Task: estimate the a mean-field microkinetic model on optB88-vdW//rev-vdW-DF2 (worse than guessing on published processes) result for thermal ALD of Al3Ti on Al-terminated Al3Ti(110) from Ti(CH3CH(CH3)O)4, then Al(CH3CH(CH2)CH3)3 (doses: 10 Pa for 2 s then 100 Pa for 10 s, with 5 s purges) (remark: this model missed its lab check; the model has no sink for the precursor's carbon, so any that stays limits growth; saturation is unsure, as dense layers rebuild the surface; no growth of Al3Ti, with solid TiC favoured; that may be false, as this functional puts deposition too far uphill; the co-reactant alone keeps depositing its own metal; not yet steady).
Answer: net growth per cycle (GPC) of Al at 100 °C 0.095 atoms/nm² and net growth per cycle (GPC) of Ti at 100 °C 0.030 atoms/nm²

Task: estimate the r2SCAN result for a titanium substitutional on tin in rutile SnO₂ [P4₂/mnm, tetragonal] (zero net charge).
Answer: Ti self-force constant along the softest principal axis 14.5 eV/Å², on-site force constant of Ti along the intermediate principal axis 16.1 eV/Å² and on-site spring constant k_max of titanium in the direction of greatest stiffness 23.1 eV/Å²

Q: What does r2SCAN+rVV10//rev-vdW-DF2 give for the reaction SiBr2* → SiBr* + Br* on Si-terminated C54-TiSi2(111) precovered with 17.6 Si per nm² (1.36 nm² cell) (remark: not checked against measurements; the surface itself rearranges; the layer rearranges into a lower form than its reference; the layer has a lower arrangement that the search missed; the search may have missed a lower arrangement of the layer)?
A: The reaction energy at infinite separation of the adsorbed species is -0.34 eV.

Task: estimate the ωB97M-V//ωB97X-D3(BJ) result for the gas-phase proton-transfer reaction TiI₄ + CH₃OH → Ti(CH₃O)I₃ + HI (remark: this method missed its lab check on activation energies).
Answer: activation enthalpy at 298 K relative to the separated reactants on the singlet surface 21.9 kJ mol⁻¹

Task: estimate the HSE06 ΔSCF on r2SCAN geometries result for a pair made of the gallium vacancy and a tin substitutional on indium in ZnGaInO₄ [P2/m, monoclinic] (Ga and Zn ordered in rows, charge -2, on the In site with 6 O at 2.17 to 2.23 Å, atom: Sn with 6 O at 2.03 to 2.16 Å, part of the defect) (remark: such values missed their lab check, which had only other elements).
Answer: Sn 3d core-level shift with respect to Sn_Ga in the +1 charge state -1.26 eV

Task: estimate the transition-state theory on optB88-vdW//r2SCAN+rVV10 result for the reaction MoF6 → MoF5* + F* at a full inhibitor layer of acetic acid (bound by AcOH → C2H3O2* + ½ H2; 7.4 per nm²) on clean W(110) (10 Pa gas pressure, 1.48 nm² cell) (remark: not checked against measurements; a higher saddle may lie on the way; each molecule is taken to wait as the bound ion; the adsorbed precursor is ionized, so this holds only at about one per cell; the inhibitors move aside, over an unknown barrier; with estimated vibrations).
Answer: log10 of the forward rate constant from the adsorbed state (s⁻¹) at 400 °C -17.2

Q: What does ωB97M-V//ωB97X-D3(BJ) give for the gas-phase electron-impact dissociative ionization SeHI + e⁻ → I⁺ + SeH + 2e⁻ (remark: not checked against measurements)?
A: The thermodynamic energy threshold E_thr at 0 K is 11.92 eV.

Task: estimate the r2SCAN with semicore states result for an In atom (bonded to 5 O at 2.02 to 2.25 Å) in amorphous In-Ga oxide (In:Ga = 1:1) (defect-free, quenched sample 2) (remark: such values missed their lab check, which had only other elements; a learned potential made the glass; the sign means little, as η is near 1).
Answer: ¹¹⁵In nuclear quadrupole coupling constant (C_Q) 364 MHz

Task: estimate the rev-vdW-DF2//r2SCAN+rVV10 result for the etch step (*Si)SiCl3 + *Si-Cl → *Si-*Si + SiCl4(g) (SiCl4 leaving, with a neighbour's Cl; once the site has reacted with 2 Cl2) on dimer-reconstructed Si(100)-(2×1) surface with each dimer atom capped by one Cl (1.18 nm² surface cell) (remark: not checked against measurements; includes the strain of a crowded layer).
Answer: ΔE_rxn (separated products, best site found) -1.05 eV and reaction energy to the adsorbed products, before desorption -0.54 eV

Q: What does PBE0-D3(BJ)//ωB97X-D3(BJ) give for the gas-phase formation of Ru(SiH₃)F₄ and HF from RuF₅ and SiH₄ by silylation (remark: not checked against measurements; spin-contaminated; a species has a lower, rearranged form; a species is a high-lying doublet, not what would really form)?
A: The molar reaction enthalpy ΔrH at T = 298 K is -112.0 kJ mol⁻¹.

Q: What does DD-PBE0 on HSE06 geometries give for a vacancy of Mg in MgO [Fm-3m] (charge +1, spin 3/2, about C2v symmetry, nucleus: O with 6 Mg at 2.07 to 2.14 Å, 2.94 Å from the atom with the most spin, mean of 8 alike) (remark: HSE06, which gave the structure, may spread the hole too far)?
A: The ¹⁷O hyperfine coupling (Axx + Ayy + Azz)/3 is -0.81 MHz, the A_dip(¹⁷O) (A∥ = A_iso + 2A_dip) is -1.50 MHz, the ¹⁷O nuclear quadrupole coupling e²Qq/h is -0.66 MHz and the atomic spin population (Voronoi partitioning) is 0.023 electrons.

Task: estimate the LDA on PBEsol geometries result for anti-site disordering in Ni₂Si [Pnma, orthorhombic] (long-range order parameter S = 0.91, with 1 fully ordered and 0 fully disordered).
Answer: density of states at the Fermi level 0.47 states/(eV atom) and energy per atom relative to the perfect crystal 0.067 eV atom⁻¹